DFT results

compound & case & method & remark & result \\
\hline
hydrogenated amorphous silicon carbonitride (SiCN:H) with 39% H (modelled as Si36N22C28H54) & one He atom, at one cell's lowest site, centred 2.68 Å from the nearest atom of the undisturbed glass, closest contact He to H 2.68 Å & rev-vdW-DF2 on r²SCAN+rVV10 geometries & not checked against measurements; the glass is a bond-switching model & binding energy of the dissolved species in the host (free gas as zero, negative if bound) -0.05 eV \\
amorphous InZnO_x (In/Zn = 1/1) & Zn atom (bonded to 3 O; to 4 O without the defect; 1.70 Å from the defect) at an O vacancy (charge 0; the missing O was bonded to 1 In and 3 Zn; nearest metals In at 1.5 Å, Zn at 1.7 Å, Zn at 2.4 Å, Zn at 2.4 Å and In at 3.4 Å) & DFT-r2SCAN & not checked against measurements; a learned potential made the glass; with the core hole its sign may differ & initial-state Zn 1s core-level binding energy shift relative to the Zn average in the defect-free film 0.72 eV; initial-state ΔBE(Zn 1s) vs. the same atom without the defect 0.74 eV \\